When Cs$_{2}$CoSiO$_{4}$ (space group #36) is calculated with r²SCAN+U, the ρ is 4.66 g/cm³ and the energy relative to competing phases is -27 meV per atom.
We ran DFT (r2SCAN) on TiPt$_{2}$ (space group #71) and found that its mean atomic volume is 15 Å3/atom.
We ran r²SCAN+rVV10 on As$_{2}$PoTe$_{2}$ (space group #12) and found that its mean atomic volume is 30 Å3/atom.
We ran PBE0 on ScAlF$_{6}$ (space group #225) and found that its enthalpy of formation is -4.0 eV per atom.
We ran DFT (r2SCAN) on Ca$_{4}$AgPSe$_{2}$ (space group #65) and found that its calculated band gap is 1.1 eV.
We ran DFT (r2SCAN) on PaPt2Sn2 (space group P21/m) and found that its mean atomic volume is 22 Å3/atom.
When La$_{2}$Co$_{5}$ (space group #166) is calculated with DFT (r2SCAN), the calculated band gap is 0.0 eV.
We ran DFT (r2SCAN) on Ba3SrCuO5 (space group Pmmn) and found that its calculated direct band gap is 1.12 eV.
We ran HSE06 with spin-orbit coupling on LiNbI2Br4 (space group C2) and found that its E$_{g}$,dir − E$_{g}$ (HSE06+SOC) is 0.02 eV and its decrease in the HSE06 bandgap on including SOC is 0.15 eV.
We ran DFT (r2SCAN) on Co$_{2}$NbGe (space group #225) and found that its enthalpy of formation is -0.2 eV per atom.
When Li$_{3}$LaSb$_{2}$ (space group #164) is calculated with hybrid DFT (HSE06), the calculated band gap is 0.4 eV.
When RbHgClF$_{2}$ (space group #12) is calculated with r²SCAN+rVV10, the ρ is 5.51 g/cm³, the energy relative to competing phases is 58 meV per atom and the cohesion energy is 2.84 eV per atom.